We ran r2SCAN + SOC on hole carriers in strontium imide (SrNH) (Pnma, orthorhombic) and found that its Seebeck coefficient S at T = 600 K and doping concentration 1e+18 cm⁻³ is 683 μV/K, its Seebeck coefficient S at T = 600 K and doping concentration 1e+19 cm⁻³ is 486 μV/K, its Seebeck coefficient S at T = 600 K and doping concentration 1e+20 cm⁻³ is 297 μV/K and its Seebeck coefficient S at T = 600 K and doping concentration 1e+21 cm⁻³ is 144 μV/K.

When CB electrons in half-Heusler GeNiZr (F4̄3m, cubic) is calculated with r2SCAN + SOC (remark: The undoped crystal's own electrons and holes change the coefficient by 10 μV/K or more up to 10¹⁸ per cm³ at 600 K and up to 10¹⁹ at 900 K, and the second set's often at heavier doping and lower temperature too. Those values hang on the gap, and on giving electrons and holes the same relaxation time. HSE06 gives these bands a gap of 0.82 eV), the Seebeck coefficient S at T = 600 K and doping concentration 1e+18 cm⁻³ is -657 μV/K, the Seebeck coefficient S at T = 600 K and doping concentration 1e+19 cm⁻³ is -474 μV/K, the Seebeck coefficient S at T = 600 K and doping concentration 1e+20 cm⁻³ is -279 μV/K and the Seebeck coefficient S at T = 600 K and doping concentration 1e+21 cm⁻³ is -107 μV/K.

We ran HSE06 + SOC on CB electrons in beta-tellurium monoiodide and found that its Seebeck coefficient S at T = 600 K and doping concentration 1e+18 cm⁻³ is -567 μV/K, its Seebeck coefficient S at T = 600 K and doping concentration 1e+19 cm⁻³ is -369 μV/K, its Seebeck coefficient S at T = 600 K and doping concentration 1e+20 cm⁻³ is -176 μV/K and its Seebeck coefficient S at T = 600 K and doping concentration 1e+21 cm⁻³ is -38 μV/K.

We ran HSE06 + SOC on electrons in YAlGeO5 (Pbam) and found that its Seebeck coefficient S at T = 600 K and doping concentration 1e+18 cm⁻³ is -490 μV/K, its Seebeck coefficient S at T = 600 K and doping concentration 1e+19 cm⁻³ is -295 μV/K and its Seebeck coefficient S at T = 600 K and doping concentration 1e+20 cm⁻³ is -122 μV/K.

When holes in Ba2SrB2S6 (C2/m) is calculated with r2SCAN + SOC, the Seebeck coefficient S at T = 600 K and doping concentration 1e+18 cm⁻³ is 659 μV/K, the Seebeck coefficient S at T = 600 K and doping concentration 1e+19 cm⁻³ is 461 μV/K, the Seebeck coefficient S at T = 600 K and doping concentration 1e+20 cm⁻³ is 266 μV/K and the Seebeck coefficient S at T = 600 K and doping concentration 1e+21 cm⁻³ is 98 μV/K.

We ran r2SCAN + SOC on holes in Ba(BrO3)2·H2O (C2/c) (remark: The holes are so heavy that they may hop rather than move in bands, which the calculation assumes) and found that its Seebeck coefficient S at T = 600 K and doping concentration 1e+18 cm⁻³ is 802 μV/K, its Seebeck coefficient S at T = 600 K and doping concentration 1e+19 cm⁻³ is 603 μV/K, its Seebeck coefficient S at T = 600 K and doping concentration 1e+20 cm⁻³ is 404 μV/K and its Seebeck coefficient S at T = 600 K and doping concentration 1e+21 cm⁻³ is 204 μV/K.

When hole carriers in AgGaSTe (Cc, monoclinic) is calculated with r2SCAN + SOC (remark: The undoped crystal's own electrons and holes change the coefficient by 10 μV/K or more up to 10¹⁸ per cm³ at 900 K, and the second set's often at heavier doping and lower temperature too. Those values hang on the gap, and on giving electrons and holes the same relaxation time. r2SCAN usually makes a gap too narrow. HSE06 gives these bands a gap of 1.58 eV), the Seebeck coefficient S at T = 600 K and doping concentration 1e+18 cm⁻³ is 556 μV/K, the Seebeck coefficient S at T = 600 K and doping concentration 1e+19 cm⁻³ is 363 μV/K, the Seebeck coefficient S at T = 600 K and doping concentration 1e+20 cm⁻³ is 205 μV/K and the Seebeck coefficient S at T = 600 K and doping concentration 1e+21 cm⁻³ is 113 μV/K.

We ran r2SCAN + SOC on hole carriers in AgCuGa₂Se₂Te₂ (C2, monoclinic) (remark: The undoped crystal's own electrons and holes change the coefficient by 10 μV/K or more up to 10¹⁸ per cm³ at 600 K and up to 10¹⁹ at 900 K, and the second set's often at heavier doping and lower temperature too. Those values, of which some even have their sign reversed, hang on the gap, and on giving electrons and holes the same relaxation time. r2SCAN usually makes a gap too narrow. HSE06 gives these bands a gap of 1.07 eV) and found that its Seebeck coefficient S at T = 600 K and doping concentration 1e+18 cm⁻³ is 539 μV/K, its Seebeck coefficient S at T = 600 K and doping concentration 1e+19 cm⁻³ is 388 μV/K, its Seebeck coefficient S at T = 600 K and doping concentration 1e+20 cm⁻³ is 212 μV/K and its Seebeck coefficient S at T = 600 K and doping concentration 1e+21 cm⁻³ is 97 μV/K.

When hole carriers in Ni2In-type calcium hydride (P6₃/mmc, hexagonal) is calculated with HSE06 + SOC, the Seebeck coefficient S at T = 600 K and doping concentration 1e+18 cm⁻³ is 476 μV/K, the Seebeck coefficient S at T = 600 K and doping concentration 1e+19 cm⁻³ is 280 μV/K and the Seebeck coefficient S at T = 600 K and doping concentration 1e+20 cm⁻³ is 106 μV/K.

When CB electrons in Al₂Ba₃S₆ (C2/c, monoclinic) is calculated with r2SCAN + SOC, the Seebeck coefficient S at T = 600 K and doping concentration 1e+18 cm⁻³ is -685 μV/K, the Seebeck coefficient S at T = 600 K and doping concentration 1e+19 cm⁻³ is -487 μV/K, the Seebeck coefficient S at T = 600 K and doping concentration 1e+20 cm⁻³ is -290 μV/K and the Seebeck coefficient S at T = 600 K and doping concentration 1e+21 cm⁻³ is -109 μV/K.

We ran HSE06 + SOC on CB electrons in Hf₂N₄SrZn (Cmcm, orthorhombic) and found that its Seebeck coefficient S at T = 600 K and doping concentration 1e+18 cm⁻³ is -520 μV/K, its Seebeck coefficient S at T = 600 K and doping concentration 1e+19 cm⁻³ is -324 μV/K and its Seebeck coefficient S at T = 600 K and doping concentration 1e+20 cm⁻³ is -144 μV/K.

When CB electrons in Be₂F₈K₂Sr (R3̄m, rhombohedral) is calculated with HSE06 + SOC, the Seebeck coefficient S at T = 600 K and doping concentration 1e+18 cm⁻³ is -509 μV/K, the Seebeck coefficient S at T = 600 K and doping concentration 1e+19 cm⁻³ is -313 μV/K and the Seebeck coefficient S at T = 600 K and doping concentration 1e+20 cm⁻³ is -135 μV/K.

When CB electrons in BGO (bismuth germanate) is calculated with r2SCAN + SOC, the Seebeck coefficient S at T = 600 K and doping concentration 1e+18 cm⁻³ is -728 μV/K, the Seebeck coefficient S at T = 600 K and doping concentration 1e+19 cm⁻³ is -529 μV/K, the Seebeck coefficient S at T = 600 K and doping concentration 1e+20 cm⁻³ is -331 μV/K and the Seebeck coefficient S at T = 600 K and doping concentration 1e+21 cm⁻³ is -132 μV/K.

We ran r2SCAN + SOC on hole carriers in Cd₂CuGaTe₄ (I4̄2m, tetragonal) (remark: The undoped crystal's own electrons and holes change the coefficient by 10 μV/K or more up to 10¹⁹ per cm³ at 900 K, and the second set's often at heavier doping and lower temperature too. Those values hang on the gap, and on giving electrons and holes the same relaxation time. r2SCAN usually makes a gap too narrow. HSE06 gives these bands a gap of 1.09 eV) and found that its Seebeck coefficient S at T = 600 K and doping concentration 1e+18 cm⁻³ is 558 μV/K, its Seebeck coefficient S at T = 600 K and doping concentration 1e+19 cm⁻³ is 368 μV/K, its Seebeck coefficient S at T = 600 K and doping concentration 1e+20 cm⁻³ is 184 μV/K and its Seebeck coefficient S at T = 600 K and doping concentration 1e+21 cm⁻³ is 64 μV/K.

When electrons in C12H24MgO2 (P-1) is calculated with HSE06 + SOC, the Seebeck coefficient S at T = 600 K and doping concentration 1e+18 cm⁻³ is -726 μV/K, the Seebeck coefficient S at T = 600 K and doping concentration 1e+19 cm⁻³ is -528 μV/K, the Seebeck coefficient S at T = 600 K and doping concentration 1e+20 cm⁻³ is -330 μV/K and the Seebeck coefficient S at T = 600 K and doping concentration 1e+21 cm⁻³ is -133 μV/K.

When CB electrons in CdCu₂S₂Se₂Sn (C2, monoclinic) is calculated with HSE06 + SOC, the Seebeck coefficient S at T = 600 K and doping concentration 1e+18 cm⁻³ is -318 μV/K, the Seebeck coefficient S at T = 600 K and doping concentration 1e+19 cm⁻³ is -144 μV/K and the Seebeck coefficient S at T = 600 K and doping concentration 1e+20 cm⁻³ is -50 μV/K.

When CB electrons in BaCF₂O₃Zn (P6₃/m, hexagonal) is calculated with r2SCAN + SOC, the Seebeck coefficient S at T = 600 K and doping concentration 1e+18 cm⁻³ is -505 μV/K, the Seebeck coefficient S at T = 600 K and doping concentration 1e+19 cm⁻³ is -309 μV/K, the Seebeck coefficient S at T = 600 K and doping concentration 1e+20 cm⁻³ is -134 μV/K and the Seebeck coefficient S at T = 600 K and doping concentration 1e+21 cm⁻³ is -58 μV/K.

We ran HSE06 + SOC on CB electrons in trilithium heptaphosphide (Li₃P₇) (P2₁2₁2₁, orthorhombic) and found that its Seebeck coefficient S at T = 600 K and doping concentration 1e+18 cm⁻³ is -722 μV/K, its Seebeck coefficient S at T = 600 K and doping concentration 1e+19 cm⁻³ is -524 μV/K, its Seebeck coefficient S at T = 600 K and doping concentration 1e+20 cm⁻³ is -328 μV/K and its Seebeck coefficient S at T = 600 K and doping concentration 1e+21 cm⁻³ is -140 μV/K.

We ran HSE06 + SOC on CB electrons in orthorhombic potassium cyanide (Pmmn, orthorhombic) and found that its Seebeck coefficient S at T = 600 K and doping concentration 1e+18 cm⁻³ is -663 μV/K, its Seebeck coefficient S at T = 600 K and doping concentration 1e+19 cm⁻³ is -466 μV/K, its Seebeck coefficient S at T = 600 K and doping concentration 1e+20 cm⁻³ is -276 μV/K and its Seebeck coefficient S at T = 600 K and doping concentration 1e+21 cm⁻³ is -133 μV/K.

When hole carriers in ordered AgGaTe₁.₅S₀.₅ (C2, monoclinic) is calculated with r2SCAN + SOC (remark: The undoped crystal's own electrons and holes change the coefficient by 10 μV/K or more up to 10¹⁸ per cm³ at 900 K, and the second set's often at heavier doping and lower temperature too. Those values hang on the gap, and on giving electrons and holes the same relaxation time. r2SCAN usually makes a gap too narrow. HSE06 gives these bands a gap of 1.32 eV), the Seebeck coefficient S at T = 600 K and doping concentration 1e+18 cm⁻³ is 550 μV/K, the Seebeck coefficient S at T = 600 K and doping concentration 1e+19 cm⁻³ is 358 μV/K, the Seebeck coefficient S at T = 600 K and doping concentration 1e+20 cm⁻³ is 197 μV/K and the Seebeck coefficient S at T = 600 K and doping concentration 1e+21 cm⁻³ is 91 μV/K.

We ran HSE06 + SOC on holes in Cd2GeSiAs4 (I-4) and found that its Seebeck coefficient S at T = 600 K and doping concentration 1e+18 cm⁻³ is 519 μV/K, its Seebeck coefficient S at T = 600 K and doping concentration 1e+19 cm⁻³ is 330 μV/K, its Seebeck coefficient S at T = 600 K and doping concentration 1e+20 cm⁻³ is 180 μV/K and its Seebeck coefficient S at T = 600 K and doping concentration 1e+21 cm⁻³ is 79 μV/K.

When CB electrons in AgInS₄Zr (Imma, orthorhombic) is calculated with r2SCAN + SOC (remark: The undoped crystal's own electrons and holes change the coefficient by 10 μV/K or more up to 10¹⁸ per cm³ at 900 K, and the second set's often at heavier doping and lower temperature too. Those values hang on the gap, and on giving electrons and holes the same relaxation time. r2SCAN usually makes a gap too narrow. HSE06 gives these bands a gap of 1.45 eV), the Seebeck coefficient S at T = 600 K and doping concentration 1e+18 cm⁻³ is -486 μV/K, the Seebeck coefficient S at T = 600 K and doping concentration 1e+19 cm⁻³ is -293 μV/K, the Seebeck coefficient S at T = 600 K and doping concentration 1e+20 cm⁻³ is -133 μV/K and the Seebeck coefficient S at T = 600 K and doping concentration 1e+21 cm⁻³ is -85 μV/K.

We ran HSE06 + SOC on CB electrons in ordered Mg₀.₅Hg₀.₂₅Cd₀.₂₅Se (I4̄2m, tetragonal) and found that its Seebeck coefficient S at T = 600 K and doping concentration 1e+18 cm⁻³ is -348 μV/K, its Seebeck coefficient S at T = 600 K and doping concentration 1e+19 cm⁻³ is -165 μV/K and its Seebeck coefficient S at T = 600 K and doping concentration 1e+20 cm⁻³ is -51 μV/K.

When CB electrons in BaO₄Sn₃ (P6̄2c, hexagonal) is calculated with r2SCAN + SOC, the Seebeck coefficient S at T = 600 K and doping concentration 1e+18 cm⁻³ is -598 μV/K, the Seebeck coefficient S at T = 600 K and doping concentration 1e+19 cm⁻³ is -404 μV/K, the Seebeck coefficient S at T = 600 K and doping concentration 1e+20 cm⁻³ is -236 μV/K and the Seebeck coefficient S at T = 600 K and doping concentration 1e+21 cm⁻³ is -114 μV/K.

When hole carriers in Bi₇F₁₁O₅ (C2, monoclinic) is calculated with HSE06 + SOC (remark: The holes are so heavy that they may hop rather than move in bands, which the calculation assumes), the Seebeck coefficient S at T = 600 K and doping concentration 1e+18 cm⁻³ is 780 μV/K, the Seebeck coefficient S at T = 600 K and doping concentration 1e+19 cm⁻³ is 582 μV/K, the Seebeck coefficient S at T = 600 K and doping concentration 1e+20 cm⁻³ is 383 μV/K and the Seebeck coefficient S at T = 600 K and doping concentration 1e+21 cm⁻³ is 178 μV/K.

When hole carriers in strontium disulfate (SrS₂O₇) (P1̄, triclinic) is calculated with HSE06 + SOC (remark: The holes are so heavy that they may hop rather than move in bands, which the calculation assumes), the Seebeck coefficient S at T = 600 K and doping concentration 1e+18 cm⁻³ is 830 μV/K, the Seebeck coefficient S at T = 600 K and doping concentration 1e+19 cm⁻³ is 632 μV/K, the Seebeck coefficient S at T = 600 K and doping concentration 1e+20 cm⁻³ is 433 μV/K and the Seebeck coefficient S at T = 600 K and doping concentration 1e+21 cm⁻³ is 233 μV/K.

We ran r2SCAN + SOC on CB electrons in ordered HgGeAs₀.₅P₁.₅ (C2, monoclinic) (remark: The undoped crystal's own electrons and holes change the coefficient by 10 μV/K or more up to 10¹⁸ per cm³ at 600 K and up to 10¹⁸ at 900 K, and the second set's often at heavier doping and lower temperature too. Those values hang on the gap, and on giving electrons and holes the same relaxation time. r2SCAN usually makes a gap too narrow. HSE06 gives these bands a gap of 0.49 eV) and found that its Seebeck coefficient S at T = 600 K and doping concentration 1e+18 cm⁻³ is -109 μV/K and its Seebeck coefficient S at T = 600 K and doping concentration 1e+19 cm⁻³ is -69 μV/K.

We ran HSE06 + SOC on holes in CeHf7O16 (P1) and found that its Seebeck coefficient S at T = 600 K and doping concentration 1e+18 cm⁻³ is 737 μV/K, its Seebeck coefficient S at T = 600 K and doping concentration 1e+19 cm⁻³ is 539 μV/K, its Seebeck coefficient S at T = 600 K and doping concentration 1e+20 cm⁻³ is 343 μV/K and its Seebeck coefficient S at T = 600 K and doping concentration 1e+21 cm⁻³ is 164 μV/K.

We ran HSE06 + SOC on holes in Ba2V2O7 (C2/m) and found that its Seebeck coefficient S at T = 600 K and doping concentration 1e+18 cm⁻³ is 779 μV/K, its Seebeck coefficient S at T = 600 K and doping concentration 1e+19 cm⁻³ is 581 μV/K, its Seebeck coefficient S at T = 600 K and doping concentration 1e+20 cm⁻³ is 383 μV/K and its Seebeck coefficient S at T = 600 K and doping concentration 1e+21 cm⁻³ is 193 μV/K.

When CB electrons in BIBO (bismuth triborate) is calculated with HSE06 + SOC, the Seebeck coefficient S at T = 600 K and doping concentration 1e+18 cm⁻³ is -648 μV/K, the Seebeck coefficient S at T = 600 K and doping concentration 1e+19 cm⁻³ is -451 μV/K, the Seebeck coefficient S at T = 600 K and doping concentration 1e+20 cm⁻³ is -259 μV/K and the Seebeck coefficient S at T = 600 K and doping concentration 1e+21 cm⁻³ is -110 μV/K.

When hole carriers in silver hexafluorotantalate (AgTaF₆) (R3̄, rhombohedral) is calculated with HSE06 + SOC (remark: The holes are so heavy that they may hop rather than move in bands, which the calculation assumes), the Seebeck coefficient S at T = 600 K and doping concentration 1e+18 cm⁻³ is 878 μV/K, the Seebeck coefficient S at T = 600 K and doping concentration 1e+19 cm⁻³ is 680 μV/K, the Seebeck coefficient S at T = 600 K and doping concentration 1e+20 cm⁻³ is 482 μV/K and the Seebeck coefficient S at T = 600 K and doping concentration 1e+21 cm⁻³ is 282 μV/K.